First-principles data

| crystal | symmetry | theory | E_mix (ref. H5As3O10 and H5P3O10, both P-1) [meV atom⁻¹] |
|---|---|---|---|
| H5AsP2O10 | P-1 | rev-vdW-DF2 | -49.55 |